We ran transition-state theory on HSE06-D3(BJ)//r²SCAN+rVV10 on the reaction [C6H5O3P]H* + MoCl5 → [C6H5O3P]MoCl4* + HCl at a full inhibitor layer of phenylphosphonic acid (bound by PhPO3H2 + OH* → PC6H6O3* + H2O; 3.4 per nm²) on OH-terminated amorphous SiO2 (4.1 OH nm⁻²) (1.45 nm² supercell, gas pressure 10 Pa) (remark: not checked against measurements; from a constrained structure, not a true saddle; one patch of a glass that a learned potential made; the products lie above the transition state; the slab has a lower form; with estimated vibrations) and found that its Arrhenius activation energy of the reaction from the adsorbed state (400 °C) is 0.76 eV, its log10 of the rate constant of the reaction from the adsorbed state in s⁻¹ (400 °C) is 6.5 and its log10 of the reaction probability per collision (400 °C) is -7.5.